| crystal | space group | system | lab value | theory | remark | result |
|---|---|---|---|---|---|---|
| hexagonal Ga5C3N | P6_3mc | - | - | r²SCAN | - | density 6.018 g/cm³; mean distance to the nearest neighbour 1.972 Å; lattice constant a 3.338 Å; lattice constant c 22.80 Å |
| Ta3Nb4Ru6 | R-3m | - | - | r²SCAN | - | density 11.99 g/cm³; mean distance to the nearest neighbour 2.621 Å; lattice constant a 5.279 Å; lattice constant c 26.17 Å; mean distance from the Ru site to its 12 nearest neighbours 2.787 Å |
| hexagonal Sc3Cu2Ag3 | P-62m | - | - | r²SCAN | - | density 6.761 g/cm³; mean distance to the nearest neighbour 2.727 Å; lattice constant a 7.060 Å; lattice constant c 3.332 Å; mean distance from the Cu site to its 9 nearest neighbours 2.725 Å |
| Ba2CoNiN2 | Pmmm | - | - | GGA-PBEsol | - | density 6.485 g/cm³; mean distance to the nearest neighbour 2.106 Å; lattice constant a 3.555 Å; lattice constant b 3.562 Å; lattice constant c 8.498 Å; mean distance from the Ni site to its 2 nearest neighbours 1.781 Å |
| tetragonal Na3MnO4 | I-42m | - | - | HSE | - | density 2.835 g/cm³; mean distance to the nearest neighbour 1.956 Å; lattice constant a 5.798 Å; lattice constant c 6.548 Å; mean distance from the Na site to its 4 nearest neighbours 2.405 Å |
| monoclinic Li2NiPbO4 | P2/m | - | - | r²SCAN | - | density 6.889 g/cm³; mean distance to the nearest neighbour 2.122 Å; lattice constant a 5.213 Å; lattice constant b 3.163 Å; lattice constant c 5.299 Å; β of the conventional cell 108.5 ° |
| orthorhombic Pb2MgZnS4 | Pmm2 | - | - | r²SCAN | - | density 5.981 g/cm³; mean distance to the nearest neighbour 2.609 Å; lattice constant a 3.792 Å; lattice constant b 5.757 Å; lattice constant c 8.043 Å; mean distance from the Zn site to its 6 nearest neighbours 2.646 Å |
| LaNi2S4 | I41/a | - | - | r²SCAN | - | density 4.693 g/cm³; mean distance to the nearest neighbour 2.306 Å; lattice constant a 6.867 Å; lattice constant c 11.54 Å; mean distance from the S site to its 2 nearest neighbours 2.215 Å |
| tetragonal Ru5Pt4Mn | P4/mmm | - | - | GGA-PBEsol | not the ground state; doubtful | density 16.25 g/cm³; mean distance to the nearest neighbour 2.633 Å; lattice constant a 2.680 Å; lattice constant c 19.06 Å; mean distance from the Ru site to its 12 nearest neighbours 2.687 Å |
| hexagonal Zr4InCdC2 | P-6m2 | - | - | r²SCAN | - | density 6.944 g/cm³; mean distance to the nearest neighbour 2.524 Å; lattice constant a 3.349 Å; lattice constant c 15.17 Å; mean distance from the In site to its 12 nearest neighbours 3.265 Å |
| NiAs-type TiTe | - | - | a = 3.83, c = 6.39 Å (NiAs type (B8)) | r²SCAN | - | density 6.826 g/cm³; mean distance to the nearest neighbour 2.792 Å; lattice constant a 3.706 Å; lattice constant c 7.177 Å; mean distance from the Te site to its 6 nearest neighbours 2.792 Å |
| orthorhombic La4Au3Ag | Pmm2 | - | - | GGA-PBEsol | - | density 9.719 g/cm³; mean distance to the nearest neighbour 3.095 Å; lattice constant a 3.944 Å; lattice constant b 4.773 Å; lattice constant c 11.38 Å; mean distance from the Ag site to its 9 nearest neighbours 3.146 Å |
| trigonal Sn3SeTe2 | P-3m1 | - | - | r²SCAN | - | density 6.254 g/cm³; mean distance to the nearest neighbour 3.105 Å; lattice constant a 4.425 Å; lattice constant c 10.81 Å; mean distance from the Sn site to its 6 nearest neighbours 3.127 Å |
| tetragonal Mg2La2Sb2As | I4/mmm | - | - | r²SCAN | - | density 5.279 g/cm³; mean distance to the nearest neighbour 2.826 Å; lattice constant a 4.846 Å; lattice constant c 17.28 Å; mean distance from the As site to its 6 nearest neighbours 2.597 Å |
| trigonal KTlBiH | P3m1 | - | - | r²SCAN | - | density 6.267 g/cm³; mean distance to the nearest neighbour 2.389 Å; lattice constant a 4.782 Å; lattice constant c 6.067 Å; mean distance from the Tl site to its first shell of neighbours 1.886 Å |
| Mg2PbZnS4 | P3m1 | - | - | HSE | - | density 3.803 g/cm³; mean distance to the nearest neighbour 2.465 Å; lattice constant a 4.014 Å; lattice constant c 14.06 Å; mean distance from the Pb site to its 4 nearest neighbours 2.832 Å |
| cubic CoIrCuZn | F-43m | - | - | GGA-PBEsol | - | density 12.73 g/cm³; mean distance to the nearest neighbour 2.525 Å; lattice constant a 5.832 Å; mean distance from the Co site to its 8 nearest neighbours 2.525 Å |
| CuCoAl | P-62m | - | - | GGA-PBEsol | - | density 7.000 g/cm³; mean distance to the nearest neighbour 2.457 Å; lattice constant a 6.879 Å; lattice constant c 2.596 Å; mean distance from the Cu site to its 13 nearest neighbours 2.603 Å |
| Ti4CoAu | P4/mmm | - | - | GGA-PBEsol | - | density 8.178 g/cm³; mean distance to the nearest neighbour 2.674 Å; lattice constant a 2.953 Å; lattice constant c 10.42 Å; mean distance from the Au site to its 12 nearest neighbours 2.871 Å |
| trigonal Lu3TiSn2N2 | P3m1 | - | - | r²SCAN | - | density 9.823 g/cm³; mean distance to the nearest neighbour 2.471 Å; lattice constant a 3.352 Å; lattice constant c 14.56 Å; mean distance from the Lu site to its 3 nearest neighbours 2.318 Å |
| tetragonal LiCu2SbS4 | I-42m | - | - | r²SCAN | - | density 3.970 g/cm³; mean distance to the nearest neighbour 2.326 Å; lattice constant a 5.488 Å; lattice constant c 10.67 Å; mean distance from the Li site to its 4 nearest neighbours 2.433 Å |
| monoclinic GeSnO4 | C2 | at a pressure of 2.5 GPa | - | r²SCAN | - | density 4.863 g/cm³; mean distance to the nearest neighbour 1.794 Å; shortest distance from O to its first shell of neighbours 1.708 Å; longest distance from O to its first shell of neighbours 2.083 Å; change in volume -23.34 % |
| TiNi2Sb | Fm-3m | - | - | GGA-PBEsol | - | density 8.617 g/cm³; mean distance to the nearest neighbour 2.619 Å; lattice constant a 6.048 Å; mean distance from the Ti site to its 8 nearest neighbours 2.619 Å |
| monoclinic Sr2MgBr6 | C2/m | - | - | r2SCAN+D3(BJ) | - | density 4.265 g/cm³; mean distance to the nearest neighbour 2.800 Å; lattice constant a 12.79 Å; lattice constant b 4.250 Å; lattice constant c 9.729 Å; β of the conventional cell 91.89 ° |